Calculated properties

- aqueous-phase Sn–O bond scission via O-attack of NH2OH on the SnO2 model cluster Sn(OH)3-OSn(OH)3, 3 further explicit waters, etchant at 1 mol/L, a path on which the metal first binds the new group: r²SCAN-D4/SMD//B3LYP-D4 (remark: this method missed its lab check; the metal has fewer neighbors than in many solids, so may react far more easily than its film; the metal may hold too few waters; ωB97M-V's barriers on metals are below measured ones; forms with a further bridge, which can be much lower, were left out) Gibbs energy barrier at 25 °C (largest rise from the reactants or any minimum reached first) 50.2 kJ/mol, log10 of the Eyring rate per bond in s⁻¹ (25 °C, 1 mol/L of etchant) 4.0
- the gas-phase dissociative ionization e⁻ + HfCl3(OAc) → HfCl3 + OAc⁺ (rearranged) + 2 e⁻: r²SCAN-D4//ωB97X-D3(BJ) (remark: not checked against measurements) thermochemical threshold energy at 0 K 13.36 eV
- Tl-for-Pd substitution in amorphous Pd78Cu6Si16, mean over sites: r2SCAN (remark: this method missed its lab check; a learned potential made the glass; only 2 sites gave a value; sites were chosen for an easy hop of the host's atom) activation energy of the vacancy hop relative to Pd's own (barrier difference less binding) -0.33 eV
- CH3CH/Co(0001): rev-vdW-DF2 net Bader charge on the adsorbate -0.40 e, work function change on adsorption (one adsorbate per 0.85 nm²) -0.54 eV, highest harmonic wavenumber of the adsorbate 3007 cm-1
- wz-AlN with a cation-site Sc concentration of 16.7%, stress-free, one quasi-random Al40Sc8N48 cell, uniform polarization reversal through the layered hexagonal structure: HSE06 on r²SCAN+rVV10 geometries (remark: not checked against measurements) switching barrier 146.9 meV per formula unit
- reaction CH3C(CH2)C(CH3)CH2O* → dmbd* + O* on Ru(10-15), dmbd: 2,3-dimethylbutadiene: harmonic transition-state theory on RPBE//rev-vdW-DF2 log10 of the forward rate constant in s⁻¹ (200 °C) 3.9, log10 of the forward rate constant in s⁻¹ (300 °C) 5.5, log10 of the forward rate constant in s⁻¹ (400 °C) 6.7, log10 of the backward rate constant in s⁻¹ (300 °C, per site at unit coverages) -5.8
- gas-phase dissociation Rh(C5Me5)(CO) → Rh(C5Me5) + CO: r²SCAN-D4//ωB97X-D3(BJ) (remark: not checked against measurements; a ground state's spin is unsure) bond dissociation energy at 0 K 2.50 eV
- Si, defect pair of substitutional aluminum and substitutional boron, in its lowest form at each charge: HSE06 (remark: a charge isn't stable at this strain) change in formation energy at +2% biaxial strain in the (001) plane in the most favourable orientation (charge 0) 85 meV
- clean (111) surface of copper, reaction HfCp(NMe2)3 → Hf(NMe2)3* + C5H5* (HfCp(NMe2)3 = (cyclopentadienyl)tris(dimethylamido)hafnium), 0.88 nm² cell, gas at 10 Pa: transition-state theory on optB88-vdW//r²SCAN+rVV10 (remark: r2SCAN+rVV10 missed its lab check on sticking probabilities; a lower path may exist; crowded by its periodic images; with estimated vibrations) log10 of the rate constant of the reaction from the adsorbed state in s⁻¹ (250 °C) 1.8
- InP, carbon-on-indium substitution, charge +1: HSE06 (partly with r²SCAN force constants) + T-matrix (remark: not checked against measurements; the defect's scattering is probably a little low; a weak resonance can come from the cell's size) resonant phonon-scattering frequency 3.2 THz
- 4H-SiC (P63mc) with a substitutional P concentration of 1.3×10²¹/cm³ (2.78% of Si lattice sites), periodic array of neutral dopants, site beside 4 C (quasi-cubic), at the undoped r2SCAN lattice, site symmetry 3m, no spin-orbit coupling: TASK on r²SCAN geometries (remark: not checked against measurements; another form is close in energy, and other methods may prefer it) Fermi level above the conduction band edge (undoped host with as many electrons in jellium) 0.433 eV
- reaction 3 Ir(CH2CHCH2)(CO)3(g) + 5 SiH3N(CH3)2(g) → Ir3Si5(s) + 3 CH3CHCH2(g) + 5 CH3NCH2(g) + 9 CO(g) + 17/2 H2(g): optB88-vdW//rev-vdW-DF2 (remark: this method missed its lab check, putting depositions too far uphill) electronic reaction energy 6.12 eV, reaction free energy with each gas at 1 bar (200 °C) -6.18 eV, reaction free energy with each gas at 1 bar (300 °C) -8.44 eV, reaction free energy with each gas at 1 bar (400 °C) -10.70 eV
- gaseous AlCl2(NHMe2), name: dichloro(dimethylamine)aluminium: ωB97M-V//ωB97X-D3(BJ) (remark: not checked against measurements) adiabatic ionization energy 5.73 eV
- gas-phase reaction Sn(SiMe3)Cl3 → SnCl3 + SiMe3: a collision-limit estimate on PBE0-D3(BJ) (remark: not checked against measurements) log10 of an upper bound on the high-pressure rate constant in s⁻¹ (200 °C) -13.4, log10 of an upper bound on the high-pressure rate constant in s⁻¹ (300 °C) -7.7, log10 of an upper bound on the high-pressure rate constant in s⁻¹ (400 °C) -3.7
- gas-phase reaction SiH3(CH2tBu) → SiH3 + CH2tBu: a collision-limit estimate on ωB97M(2)//PBE0-D3(BJ) (remark: not checked against measurements) log10 of an upper bound on the high-pressure rate constant in s⁻¹ (200 °C) -20.5, log10 of an upper bound on the high-pressure rate constant in s⁻¹ (300 °C) -13.5, log10 of an upper bound on the high-pressure rate constant in s⁻¹ (400 °C) -8.6
- SiI3 adsorbed on Si-terminated IrSi(011) (axes b < a < c): rev-vdW-DF2 (remark: some starts fell apart, so it may be short-lived) shortest bond from adsorbate I to surface Si 2.71 Å, shortest bond from adsorbate Si to surface Ir 2.29 Å, longest I-Si bond length within the adsorbate 2.82 Å